Al/Co(0001) adlayer system with atomic Al, supercell area of 0.85 nm²
functional: r2SCAN+rVV10//rev-vdW-DF2
remark: not checked against measurements
mean formation energy per adsorbate at 1.2 per nm², against Al(s): 0.01 eV

a-InZnO (In:Zn = 1:2), In atom (bonded to 6 O; 3.66 Å from the defect) at an O vacancy (charge +2; the missing O was bonded to 1 In and 3 Zn; nearest metals Zn at 2.0 Å, Zn at 2.2 Å, In at 2.4 Å, Zn at 2.7 Å and Zn at 3.3 Å)
functional: DFT-r2SCAN
remark: not checked against measurements; a learned potential made the glass; includes a lasting rearrangement of the glass; without the cell's charged background, about 0.2 eV higher per unit of positive charge; with the core hole its sign may differ
initial-state ΔBE(In 1s) vs. the In mean in the defect-free film: -0.28 eV
initial-state chemical shift of the In 1s XPS binding energy from the same atom's defect-free value: -0.28 eV

cerium-doped ZrO$_{2}$ in the polar Pca2_1 phase, Ce on 3.12% of cation sites, cell and ions relaxed to zero stress, single Zr$_{31}$CeO$_{64}$ SQS cell
functional: r2SCAN+rVV10
effective coordination number (ECN) of Ce: 6.7
average length of bonds to Ce: 2.261 Å
effective coordination number (ECN) of Zr: 6.8
average length of bonds to Zr: 2.148 Å
effective coordination number (ECN) of O: 3.4
average length of bonds to O: 2.149 Å

bare Ir(111) surface, surface Ir atom (bonded to 9 Ir, and to Ti of the adsorbate; level with the adsorbate-free surface's top heavy atom; one of 2 alike) beside reacted TiI4 (split into I2Ti (on Ir) and 2 × I (on Ir)), at a coverage of 0.98/nm²
functional: r2SCAN ΔSCF on r2SCAN+rVV10 geometries
remark: its lab check passed, but had no case like this; other products may be lower
iridium 4f7/2 electron binding energy below the Fermi level after calibration against a single experimental peak: 60.48 eV
Ir 4f7/2 core-level shift with respect to the substrate line: -0.33 eV
initial-state Ir 4f7/2 chemical shift referenced to the substrate signal: -0.51 eV
Ir 4f7/2 XPS shift due to final-state effects, measured from the substrate's own peak: 0.18 eV

SiO$_{2}$ (amorphous, Si:OH = 6:1, model formula Si$_{36}$O$_{75}$H$_{6}$), reaction Si-O + NH3 → Si-NH2 + H-O of one molecule with one Si-O bond, one typical bond, r = 1.61 Å, θ(Si–O–Si) = 134°, nearest neighbors of attacked Si: 4 O, of leaving O: 2 Si
functional: r2SCAN+rVV10
remark: the glass is a bond-switching model; rough, as the saddle's unstable mode wasn't resolved
zero-point energy correction to the transition-state energy relative to the free gas and the empty glass: 0.11 eV

rutile tin dioxide (P4$_{2}$/mnm, #136), Se$_{\mathrm{O}}$
functional: DFT-HSE06
remark: this charge state isn't settled
closest selenium–oxygen distance, charge state +6: 1.69 Å
magnitude of the Se displacement from its lattice site for defect charge +6: 1.65 Å
closest selenium–oxygen distance, charge state +4: 1.74 Å
magnitude of the Se displacement from its lattice site for defect charge +4: 1.62 Å
closest selenium–tin distance, charge state 0: 2.37 Å
magnitude of the Se displacement from its lattice site for defect charge 0: 0.62 Å

HfO2 (Pca21), interstitial Ti
functional: r2SCAN with HSE06 band edges
remark: a lower state may be missing
ZPL (h⁺ capture at q = +2): 3.29 eV
relaxation energy for hole capture in charge state +2: 1.29 eV
average phonon energy for hole capture in charge state +2: 56 meV
classical energy barrier for hole capture by multiphonon emission at charge +2: 0.77 eV
300 K emission peak width (FWHM) for capture of a VBM hole by the +2 charge state: 0.71 eV

single adatom of Ru on the Cu(111) substrate capped with one pseudomorphic Ir layer
functional: DFT-PBEsol
remark: the same calculation in r2SCAN+rVV10 missed its lab check on metal adatoms; functionals disagree on its spin; the added element's arrangement is assumed
energy of adsorption from the free atom (negative for stable adsorption): -5.919 eV

tetragonal (P42/nmc) ZrO$_{2}$ doped with 37.5 at.% Ce (cation basis), cell and ions relaxed to zero stress, single Zr$_{20}$Ce$_{12}$O$_{64}$ SQS cell
functional: DFT-HSE06
remark: the same calculation in r2SCAN+rVV10 missed its lab check
average clamped static dielectric constant: 45.3
lowest principal low-frequency permittivity at constant strain, electronic plus ionic: 25.6
intermediate principal clamped static permittivity ε^S: 52.1
highest principal component of the static clamped-strain permittivity: 58.1

Re2Al (I4/mmm), interstitial Re
functional: DFT-r2SCAN
remark: not checked against measurements; a lower path may exist
pressure derivative of the migration enthalpy, ∂H$_{m}$/∂p, for hops along c: 0.2 Å³
ν* (Vineyard), ∥ c: 37 THz
unstable-mode frequency (magnitude) at the saddle point for diffusion along [001]: 2.3 THz

gaseous YCl2(OtBu)
functional: PBE0-D3(BJ)
dipole moment: 3.53 D
highest occupied molecular orbital (HOMO) energy: -8.22 eV
theoretical HOMO-LUMO energy gap: 5.98 eV
zero-point vibrational energy: 333.8 kJ/mol
standard molar entropy at 298 K: 474 J/(mol K)
strongest IR band position (harmonic): 1057 1/cm

GeClI + Cl⁻ channel of DEA to gaseous GeCl$_{2}$I
functional: PBE0-D3(BJ)//ωB97X-D3(BJ)
remark: not checked against measurements
thermochemical threshold E$_{th}$(0 K): -1.34 eV

Sn atom at the [1$\bar{1}$00]-axis symmetric tilt grain boundary on the (11$\bar{2}$2) plane of hcp Ru, solute coverage of one atom per 0.95 nm²
functional: RPBE
remark: the same calculation in r2SCAN missed its lab check
min E$_{seg}$ vs. substitutional solute in bulk Ru (E$_{seg}$ < 0: segregation favored): -0.53 eV

dissociation of GeF$_{2}$(NH$_{2}$)⁺ into GeF$_{2}$ and NH$_{2}$⁺ in the gas phase
functional: ωB97M-V//ωB97X-D3(BJ)
remark: not checked against measurements
dissociation energy at 0 K: 3.90 eV

orthorhombic (Pca2_1) Hf$_{0.5}$Zr$_{0.5}$O$_{2}$(001) ferroelectric capacitor with Nb-terminated NbN(111) electrodes at zero bias, single-domain ordered-alloy slab with 8 cation planes, rock-salt-structured NbN strained to match it, abrupt contacts, P = 0 for cubic fluorite
functional: LDA on r2SCAN+rVV10 geometries
remark: not checked against measurements; an electrode reconstructed; a band edge may be pinned at the Fermi level
out-of-plane electric field E$_{z}$ inside the film (negative if antiparallel to P): -2.7 MV/cm

a-InGaO (In:Ga = 1:2), O atom (bonded to 1 In and 2 Ga; 3.83 Å from the defect) at interstitial H (charge -1; as a hydroxyl; nearest metals Ga at 2.5 Å, In at 2.6 Å, Ga at 2.6 Å, In at 2.8 Å and Ga at 2.9 Å)
functional: LAK on r2SCAN geometries
remark: such values missed their lab check; a learned potential made the glass; metals trap two of the electrons, and in HSE06 such forms are almost never as stable as charge +1; includes a lasting rearrangement of the glass
¹⁷O C_Q: 5.33 MHz